Calculated properties

Formula	Space group	Case	Method	Polarization contrast in reflectance at 1200 nm [points]
HgTaS2	Pmc21	wavelength: 1200, thickness: 10	r2SCAN+rVV10	46